DFT results

Formula, Symmetry, System, experiment, Functional, Remark, Result
NiIrNa2, R3m, -, -, LDA, doubtful: it includes the strain energy of another functional's geometry, enthalpy of formation 0.44 eV per atom
AuGeAs, P3m1, -, -, r2SCAN+rVV10, -, enthalpy of formation 0.11 eV per atom
Hg2MgSe2Te, Imm2, -, -, PET-OMat-S (machine-learned potential), -, Hill shear modulus 13.07 GPa; isotropic Young's modulus in the Voigt–Reuss–Hill (VRH) scheme 35.19 GPa; Poisson's ratio (Hill) 0.345; longitudinal sound velocity v_l (polycrystalline) 2.985 km s⁻¹; S-wave velocity of the polycrystalline material 1.450 km s⁻¹; Debye temperature Θ_D from the average sound velocity 153.4 K
SnMnO3, R-3, on the lattice of MgSnO3, -, rigid-ion Morse (force field), without LO-TO splitting, highest optical phonon frequency at Γ 782 cm^-1
GeSiC, Imm2, "+3% uniaxial strain along [100], other dimensions held", -, PET-OMAD-S (machine-learned potential), without LO-TO splitting, highest optical phonon frequency at Γ 641 cm^-1
Ni3In2Sn, P6/mmm, -, -, PBEsol, -, lowest optical-branch frequency at the BZ center (negative for an imaginary mode) 85.53 cm^-1
ZnHf2La, P4/mmm, -, -, AM05, -, mean density of states in a window of roughly ±0.2 eV centred on E_F 0.634 states/eV per atom; ⟨v_F⟩ 3.414 10⁵ m/s
Ga3AuMg2, Pmm2, -, -, PBEsol, without LO-TO splitting, highest optical phonon frequency at Γ 237 cm^-1
Co4RhV, F-43m, -, -, MACE-MPA-0 (machine-learned potential), -, longitudinal sound velocity v_l (polycrystalline) 6.287 km s⁻¹; S-wave velocity of the polycrystalline material 3.308 km s⁻¹; Debye temperature Θ_D from the average sound velocity 482.1 K
Al2Cu4NbTi, Pmm2, -, -, PBEsol, -, bulk elastic modulus 148 GPa
H2GaBr5, P1, -, -, HSE06+D3(BJ), without LO-TO splitting, highest optical phonon frequency at Γ 2449 cm^-1
InAu2Hf, P4/mmm, -, -, HSE06, -, lowest optical-branch frequency at the BZ center (negative for an imaginary mode) 49.08 cm^-1
CaSnPbTe3, Imm2, -, -, HSE06, -, alloy formation enthalpy from the Immm parent compounds CaPb2Te3 and CaSn2Te3 1.647 meV atom⁻¹
Al3In2As3P2, Imm2, at 6 GPa, -, r2SCANh, -, calculated bandgap 1.98 eV
calcite-type InBO3, -, -, "band gap = 5.3 eV (calcite type, powder)", HSE06, -, calculated bandgap 4.71 eV
Ga3Cu6Sr2Ba, C2/m, -, -, r2SCAN, -, calculated bandgap 0.00 eV
Ba3SrCaO5, Cm, -, -, HSE06, doubtful, directional harmonic mean hole mass ⟨1/m_h*⟩⁻¹ 0.952 mₑ
TiMnCoGe, F-43m, -, -, GAM, -, lowest optical-branch frequency at the BZ center (negative for an imaginary mode) 258.7 cm^-1
Zn3Mg3S2Te4, P1, -, -, r2SCAN, doubtful, directional harmonic mean hole mass ⟨1/m_h*⟩⁻¹ 0.650 mₑ
Al6Ga3ZrHf2, Fmmm, -, -, PET-OMat-S (machine-learned potential), without LO-TO splitting, highest optical phonon frequency at Γ 316 cm^-1
Li5NBr2, Immm, at 12 GPa, -, HSE06, -, calculated lowest direct bandgap 3.462 eV
Ga2Tl2SSe3, R3m, -, -, r2SCAN+D3(BJ), -, m_e* 0.09 mₑ
SrZn2, P4/nmm, -, -, PBEsol, -, "mean density of states in a window of roughly ±0.2 eV centred on E_F 0.697 states/eV per atom; isotropically averaged Drude plasma energy 4.379 eV; ħω_p,ab 5.095 eV; free-carrier plasma energy in the c direction 2.372 eV; product of resistivity and electron mean free path, averaged over directions 14.35 10⁻¹⁶ Ω m²; basal-plane ρλ 10.56 10⁻¹⁶ Ω m²"
RhAuO2, P63/mmc, -, -, r2SCAN, -, lattice parameter along the a axis 3.096 Å; lattice constant c 12.24 Å; calculated density 10.85 g/cm^3; nearest-neighbor distance averaged over all atoms 2.051 Å